compound  case  functional  remark  net growth per cycle (GPC) of Ru at 100 °C [atoms/nm²]
thermal ALD of Ru on Ru(0001) from Ru(chd)(CO)3, then O2, then NH3  doses: 10 Pa for 2 s then 100 Pa for 10 s then 100 Pa for 10 s, with 5 s purges, chd: 1,3-cyclohexadiene  a mean-field microkinetic model on r2SCAN+rVV10//rev-vdW-DF2 (worse than guessing on published processes)  this model missed its lab check; the model has no sink for the precursor's carbon, so any that stays limits growth; self-limited growth, with solid RuO2 favoured  4.0